| crystal | symmetry | method | result |
|---|---|---|---|
| Pd14Te | P-1 | DFT-r2SCAN | closest Pd–Te contact distance 2.61 angstrom; Pd–Pd nearest-neighbor distance 2.74 angstrom |
| Ag2AsAuTe4 | P2/m | r²SCAN+rVV10 | closest Ag–Te contact distance 2.70 angstrom; closest Au–Te contact distance 2.73 angstrom; closest As–Te contact distance 2.91 angstrom |
| Cs2Cu3F12Sn | P21/c | DFT-r2SCAN | closest Cu–F contact distance 1.89 angstrom; closest Sn–F contact distance 1.97 angstrom; closest Cs–F contact distance 3.10 angstrom |
| Be2F8KSc | C2/m | DFT-r2SCAN | closest Be–F contact distance 1.47 angstrom; closest Sc–F contact distance 2.00 angstrom; closest K–F contact distance 2.72 angstrom |
| Sc5Ga3 | P63/mcm | DFT-r2SCAN | closest Sc–Ga contact distance 2.80 angstrom |
| F12H6Tc | R-3 | r²SCAN+rVV10 | closest H–F contact distance 0.97 angstrom; closest Tc–F contact distance 1.82 angstrom |
| AlRu2W | Fm-3m | DFT-r2SCAN | closest Ru–Al contact distance 2.64 angstrom; closest Ru–W contact distance 2.64 angstrom |
| Ba2Fe2O5 | C2/c | r²SCAN+U | closest Fe–O contact distance 1.81 angstrom; closest Ba–O contact distance 2.62 angstrom |
| NbPdTa2 | P4/mmm | DFT-r2SCAN | closest Ta–Nb contact distance 2.80 angstrom; closest Ta–Pd contact distance 2.84 angstrom |
| F7KNi2Tl2 | I4/mmm | r²SCAN+U | closest Ni–F contact distance 1.98 angstrom; closest K–F contact distance 2.83 angstrom; closest Tl–F contact distance 2.85 angstrom |
| 2H-LiNbSe2 | P63/mmc | DFT-r2SCAN | closest Nb–Se contact distance 2.62 angstrom; closest Li–Se contact distance 2.67 angstrom |
| GeInO6W | P42nm | r²SCAN+U | closest Ge–O contact distance 1.88 angstrom; closest W–O contact distance 1.93 angstrom; closest In–O contact distance 2.09 angstrom |
| BaO3SrZn | Cmcm | DFT-r2SCAN | closest Zn–O contact distance 1.94 angstrom; closest Sr–O contact distance 2.49 angstrom; closest Ba–O contact distance 2.75 angstrom |
| CrPd2 | Pnma | DFT-r2SCAN | closest Cr–Pd contact distance 2.68 angstrom |
| IrRhTi6 | Cmmm | DFT-r2SCAN | closest Ti–Ir contact distance 2.71 angstrom; closest Ti–Rh contact distance 2.72 angstrom; Ti–Ti nearest-neighbor distance 2.72 angstrom |
| Ga3Ge2PdY3 | P-62m | DFT-r2SCAN | closest Pd–Ga contact distance 2.67 angstrom; closest Ga–Ge contact distance 2.74 angstrom; closest Y–Pd contact distance 2.88 angstrom |